ordered LiBr₀.₅Cl₀.₅O₂ (Cm, #8) was studied in r2SCAN, of the electrons alone, where its birefringence equals 0.316 and its refractive index equals 1.621. SrPo6Te2 (P4/nmm) was studied in r2SCAN meta-GGA, where its volume equals 37 Å³/atom. Within r2SCAN+U, FeCuLi₂F₆ (P1, #1) is found to have a formation energy of -2.6 eV/atom. CoLaN₃ (C2/m, #12) was studied in DD-r2SCANH with spin-orbit coupling, where its excess of the least direct gap over the band gap by DD-r2SCANH equals 0.09 eV. BiGeAsO6 (P312) was studied in r2SCAN meta-GGA, where its static permittivity behind the polarons equals 25.7. Within HSE06 hybrid DFT, CsClF₂ (Pnma, #62) is found to have an electronic permittivity of 2.21, a lowest optical vibration at Γ of -19 cm⁻¹ and a highest vibration at Γ, with the longitudinal shift of 586 cm⁻¹. Zn₂SmGe₂ (I4/mmm, #139) was studied in r2SCAN meta-GGA, where its formation energy equals -0.4 eV/atom. Within r2SCAN meta-GGA, Al₅AgLi₂ (P4/mmm, #123) is found to have a calculated band gap of 0.0 eV.